First-principles data

Q: What does HSE03 give for the (100) surface plane of GaCu2CaGe (Imm2, No. 44) (12.0 Å thin film)?
A: The density of states N(E) averaged over approximately EF ± 0.2 eV is 0.249 states/eV per atom.

Q: What does HSE06 give for In5Cu2Sr (C2/m, No. 12)?
A: The density of states N(E) averaged over approximately EF ± 0.2 eV is 0.260 states/eV per atom.

Task: estimate the r2SCAN result for the (010) surface of Ti5Sb (Cmmm) (13.0 Å film).
Answer: density of states N(E) averaged over approximately EF ± 0.2 eV 1.426 states/eV per atom

Q: What does PBEsol give for the (110) surface plane of PtCoSi (F-43m, No. 216) (7.7 Å thin film)?
A: The density of states N(E) averaged over approximately EF ± 0.2 eV is 0.791 states/eV per atom, the degree of spin polarisation around EF is -40.71 % and the maximum local spin moment is 0.848 μB.

Q: What does r2SCAN give for the (101) surface plane of Ni2TiSi3 (I4/mmm, No. 139) (7.3 Å thin film)?
A: The density of states N(E) averaged over approximately EF ± 0.2 eV is 0.454 states/eV per atom.

Task: estimate the LDA result for a thin (0001)-oriented layer of Zn2Pt3 (≈11-Å-thick layer, film plane {111} in the underlying cubic frame, outermost Pt exchanged for Ir).
Answer: density of states N(E) averaged over approximately EF ± 0.2 eV 0.785 states/eV per atom

Task: estimate the vdW-DF-C09 result for a thin (11-20)-oriented layer of ZrLiSe2 (~11 Å thick).
Answer: density of states N(E) averaged over approximately EF ± 0.2 eV 0.332 states/eV per atom

Q: What does r2SCAN+D3(BJ) give for an ultrathin sheet of Sn2V2S5Se3 (Cm, No. 8) (1 ML)?
A: The density of states N(E) averaged over approximately EF ± 0.2 eV is 0.301 states/eV per atom, the degree of spin polarisation around EF is 69.43 % and the maximum local spin moment is 1.246 μB.

Task: estimate the r2SCAN result for the (110) surface of Sc5PdNi4 (P4/mmm) (8.9 Å film).
Answer: density of states N(E) averaged over approximately EF ± 0.2 eV 0.647 states/eV per atom

Q: What does HSEsol give for the (100) surface plane of NiCuSrP2 (I-4m2, No. 119) (8.0 Å thin film)?
A: The density of states N(E) averaged over approximately EF ± 0.2 eV is 0.399 states/eV per atom.

Task: estimate the HSEsol result for the (010) surface plane of CuNiPdLa2 (P2_1/m, No. 11) (14.5 Å thin film).
Answer: density of states N(E) averaged over approximately EF ± 0.2 eV 0.543 states/eV per atom

Task: estimate the OFR2 result for Al2Co3Ti (P4/mmm, No. 123).
Answer: density of states N(E) averaged over approximately EF ± 0.2 eV 0.427 states/eV per atom, degree of spin polarisation around EF 72.29 % and maximum local spin moment 0.525 μB

Q: What does r2SCAN give for the (11-20) surface plane of Pd3Co5 (P3m1, No. 156) (5.2 Å thin film)?
A: The density of states N(E) averaged over approximately EF ± 0.2 eV is 0.773 states/eV per atom, the degree of spin polarisation around EF is -52.97 % and the maximum local spin moment is 2.191 μB.

Q: What does PBEsol give for a thin (110)-oriented layer of PdPtFe3Mn (≈8-Å-thick layer, indices in the ordered crystal's lattice basis) (remark: doubtful)?
A: The density of states N(E) averaged over approximately EF ± 0.2 eV is 1.053 states/eV per atom, the degree of spin polarisation around EF is -35.35 % and the maximum local spin moment is 3.347 μB.

Task: estimate the r2SCAN result for Ti3S (Cmcm, No. 63).
Answer: density of states N(E) averaged over approximately EF ± 0.2 eV 0.680 states/eV per atom

Task: estimate the HSE06 result for a (10-10) film of Sr2Zn6Ga3 (about 13 Å thick (on the ordered crystal's own axes), with Al for the outermost Ga).
Answer: density of states N(E) averaged over approximately EF ± 0.2 eV 0.359 states/eV per atom